## hydroxyl-covered anatase TiO2(001) with a terminal OH density of 4.7 × 10¹⁴ cm⁻², N atom (in C4H12N2Ti; bonded to 2 C and Ti, and to Ti of the surface) of the adsorbed product of the step O-H* + O-Ti(NMe2)3* → (O)2Ti(NMe2)2* + HNMe2 (earlier: Ti(NMe2)4 binds at O-H and loses NMe2 as HNMe2), 0.78 nm⁻² coverage
r2SCAN+rVV10 results
remark: the real surface's full reconstruction is left out; the product may have lower forms
d_min(N–C): 1.46 angstrom
maximum bond distance r_max(N–C): 1.47 angstrom
bond distance R(N–Ti): 2.03 angstrom
length of the N-Ti bond to the substrate: 2.15 angstrom
z coordinate relative to the highest non-hydrogen atom of the slab without adsorbate: 0.6 angstrom